Calculated properties

With r2SCAN+rVV10, we obtain for ruthenium(0001) deposited on rock salt-structured tantalum nitride (001) a contact angle of 74 degrees and a spacing of 2.18 Å.

With r2SCAN+rVV10, we obtain for nickel monoaluminide (110) deposited on lanthanum oxybromide (001) (remark: this method failed a lab check: a work of adhesion's change between two substrates) a contact angle of 153 degrees.